Calculated properties

Within DFT-HSE06, the silver cadmium indium sulfide AgCdInS3 (space group Cc, no. 9) is found to have a calculated direct band gap of 1.67 eV and a calculated energy gap including spin-orbit interaction of 1.66 eV. Li2Tl2GeTe4 (space group Ibam, no. 72) (atoms: as cut) was studied in G₀W₀@r2SCAN, where its bandgap calculated with G0W0 equals 1.22 eV. Within r2SCAN+rVV10, Sc2GeSe (space group R-3m, no. 166) is found to have a volume of 20.7 Å³ per atom. Mn on Si's site in TiSi2O6 (space group C2/c) was studied in r2SCAN, against HSE06's band edges, where its donor transition level below the conduction band minimum equals 2.78 eV, its acceptor charge transition level referenced to the VBM equals 3.48 eV and its deepest defect level measured from the nearest band edge equals 2.43 eV.